Simulation summary

1. (110)-oriented Mo4VTa5 surface (P4/mmm, #123), 9.0 Å thick: r²SCAN+SOC work function 4.7 eV
2. (101)-oriented Ti2Sm2O5S2 surface (I4/mmm, #139), 3.7 Å thick: PBEsol work function 5.1 eV
3. (010)-oriented AlScGe surface (Cmcm, #63), 19.6 Å thick: MVS work function 2.9 eV
4. BaPdCuSi (R3m), (11-20) surface, 6.3 Å film: PBEsol work function 3.0 eV
5. (110)-oriented Heusler InAu2Y surface, 9.7 Å thick: r2SCAN work function 3.9 eV
6. (10-10)-oriented Pt2ScLaGe2 surface (P-3m1, #164), 3.8 Å thick: PBEsol work function 4.5 eV
7. Ca2PdAu, (010) film, about 9 Å thick (on the ordered crystal's own axes), with Cu for the outermost Au: r2SCAN work function 2.9 eV
8. (0001)-oriented Sn3Ni2 surface (P63/mmc, #194), 18.5 Å thick: HSE06 work function 3.9 eV
9. Pd2SrP4, thin (100)-oriented layer, approximately 10 Å thick, indexed in the ordered unit cell, with As on the outermost P sites: BEEF-vdW (remark: doubtful) work function 4.5 eV
10. (100)-oriented SnIn2Ti5 surface (I4/mmm, #139), 8.3 Å thick: HSE06 work function 4.2 eV
11. (010)-oriented AlAgSr2 surface (P21/m, #11), 11.6 Å thick: PBEsol work function 2.8 eV
12. Sn3Pr, thin (111)-oriented layer, thickness ≈ 8 Å: PBEsol work function 4.0 eV
13. (010)-oriented Au2RhNb2 surface (Immm, #71), 8.0 Å thick: PBEsol work function 4.7 eV
14. zinc indium selenide (ZnIn2Se4), substitutional Ga impurity at the Zn site in a sheet, substitution level 1/4: r²SCAN+D3(BJ) (remark: doubtful) work function 5.4 eV
15. NbMo3S8 (Cm), sheet, 1 layer: HSE12s work function 6.2 eV
16. Zr4ZnSb (P4/mcc), (101) surface, 8.6 Å film: r2SCAN work function 3.6 eV